## otherwise H-covered Si(110), reaction SiF4(g) → SiF3* + F* (dissociative adsorption) at two bonded surface atoms (bare Si and bare Si), 1.25 nm² cell
transition-state theory on r2SCAN+rVV10 results
remark: this method missed its lab check on barriers
log10 reaction rate (s⁻¹ per free site, from the gas, 1 Torr, 400 °C): -0.1
log10 reaction rate (s⁻¹ per free site, from the gas, 1 Torr, 600 °C): 0.4
log10 reaction rate (s⁻¹ per free site, from the gas, 1 Torr, 800 °C): 0.8
log10 reaction rate (s⁻¹ per free site, from the gas, 1 Torr, 1000 °C): 1.1
base-10 logarithm of the forward reaction rate constant (s⁻¹) from the adsorbed complex at 400 °C: 8.1
base-10 logarithm of the forward reaction rate constant (s⁻¹) from the adsorbed complex at 600 °C: 8.9